Simulation summary

PBEsol run on orthorhombic DyMoB4 (010) surface in Pbam, no. 55, 11.6 Å film finished: vacuum work function = 4.21 eV
MS1 run on orthorhombic CaLa5Au6 (001) surface in Immm, no. 71, 15.7 Å film finished: vacuum work function = 2.66 eV
HSE06 run on rhombohedral Sc3IrO (10-10) surface in R-3c, no. 167, 5.3 Å film finished: vacuum work function = 3.11 eV
HSE06 run on hexagonal MnAu3 (0001) surface in P63/mmc, no. 194, 4.7 Å film (remark: not the ground state) finished: vacuum work function = 4.69 eV
PBEsol run on orthorhombic EuIrSn2 (010) surface in Cmcm, no. 63, 16.5 Å film finished: vacuum work function = 2.97 eV
r²SCAN+SOC run on ScZr3Cu4 in P4/mmm, (110) surface, 11.3 Å film finished: vacuum work function = 3.68 eV
r2SCAN run on rhombohedral Au2InSn (11-20) surface in R3m, no. 160, 7.9 Å film finished: vacuum work function = 4.33 eV
HSE03 run on ZnInGa, slab model of the (001) surface, about 12 Å thick (on the ordered crystal's own axes), with Pb for the outermost Ga finished: vacuum work function = 3.88 eV
TASK run on ScAgAs2, slab model of the (101) surface, about 11 Å thick (on the ordered crystal's own axes), with Li for the outermost Ag finished: vacuum work function = 2.54 eV
PBEsol run on monoclinic Ba2AgCu (010) surface in P21/m, no. 11, 6.9 Å film finished: vacuum work function = 2.58 eV
HISS run on tetragonal V8Cr (101) surface in I4/mmm, no. 139, 8.4 Å film finished: vacuum work function = 3.60 eV
LDA run on tetragonal Ca3Ag2 (100) surface in P4/mbm, no. 127, 12.0 Å film finished: vacuum work function = 3.02 eV
r²SCAN+SOC run on orthorhombic V4WRu (100) surface in Cmmm, no. 65, 4.2 Å film finished: vacuum work function = 4.64 eV
vdW-DF-cx run on tetragonal BaMg2Si2 (100) surface in I4/mmm, no. 139, 6.9 Å film finished: vacuum work function = 2.92 eV
r2SCAN run on cubic dinickel boride (111) surface in Fm-3m, no. 225, 8.3 Å film finished: vacuum work function = 4.63 eV
LDA run on Ti2Mo3Si3 in Ibam, (100) surface, 9.6 Å film finished: vacuum work function = 4.10 eV
optPBE-vdW run on Mg5Pt6In in Immm, (001) surface, 18.8 Å film finished: vacuum work function = 4.37 eV
HSE06 run on Ti3Mo2Pt in Cmmm, (010) surface, 6.6 Å film finished: vacuum work function = 4.35 eV
PBEsol run on cubic MgLa2Al (110) surface in Fm-3m, no. 225, 5.4 Å film finished: vacuum work function = 3.01 eV
rVV10 run on MnPSe4 in C2/m, sheet, 1 layer finished: vacuum work function = 5.34 eV
HSE06 run on Ca4AuZn in P4/mmm, (101) surface, 10.5 Å film finished: vacuum work function = 2.75 eV
optB88-vdW run on tetragonal CaLaYAg (110) surface in P4mm, no. 99, 5.1 Å film finished: vacuum work function = 2.92 eV
BEEF-vdW run on Ba4In2O in I41/amd, (001) surface, 22.8 Å film finished: vacuum work function = 2.78 eV
LDA run on AlSnS2 in I4/mcm, (100) surface, 15.6 Å film finished: vacuum work function = 4.17 eV
r²SCAN+SOC run on TaNbMoP3 in Amm2, (010) surface, 6.5 Å film (remark: doubtful: the cells may differ in a second way, such as a distortion that only some of them made, so their differences needn't come from the stated change) finished: vacuum work function = 4.31 eV
HSE06 run on tetragonal YCu2Ga2 (100) surface in P4/nmm, no. 129, 8.1 Å film finished: vacuum work function = 4.10 eV
HSE06 run on Cu2Sn3, slab model of the (0001) surface, about 13 Å thick finished: vacuum work function = 4.21 eV
r2SCAN run on rhombohedral Ti2InS (11-20) surface in R3m, no. 160, 6.7 Å film finished: vacuum work function = 4.07 eV
HSE06 run on rhombohedral La2Al2Se (10-11) surface in R-3m, no. 166, 14.9 Å film finished: vacuum work function = 2.68 eV
LDA run on TiV2Mo in F-43m, (110) surface, 6.5 Å film finished: vacuum work function = 5.01 eV
r2SCAN run on hexagonal Sc2SbTe (11-20) surface in P63/mmc, no. 194, 6.1 Å film finished: vacuum work function = 3.86 eV
MS-B86bl run on GaSn2Sb in I-42d, (110) surface, 4.5 Å film finished: vacuum work function = 4.19 eV